We ran r2SCAN meta-GGA on intermetallic RhPt3 [Pm-3m, #221] ((001) plane strained biaxially by -1.2%) and found that its min. optical phonon freq. at Γ (imag. as negative) is 125.1 1/cm.

When RbTlAu2I4 [I222] is calculated with GAM (remark: doubtful: it includes the strain energy of another functional's geometry), the heat of formation is -0.8 eV atom⁻¹.

We ran r2SCAN meta-GGA on BaLaFeSbO6 [Cm, #8] and found that its average of the 6 shortest interatomic distances from the Sb site is 1.999 angstrom.

When Y6As2P3Te [C2/m, #12] is calculated with DFT (PBEsol), the DOS near EF (about ±0.4 eV) is 0.205 states/eV per atom, the GH is 56.72 GPa, the Young's modulus (Voigt–Reuss–Hill average) is 139.3 GPa, the ν (Hill average) is 0.228, the aggregate compressional wave velocity VP is 5.502 km s⁻¹ and the shear sound speed (polycrystalline) is 3.267 km s⁻¹.